Computed values

r²SCAN with semicore states run on amorphous InGaZnO4, O atom (bonded to 1 In and 2 Zn at 1.89 to 2.05 Å), defect-free, quenched sample 1 (remark: such values missed their lab check; a learned potential made the glass; the sign means little, as η is near 1) finished: ¹⁷O quadrupolar coupling constant C_Q = -5.32 MHz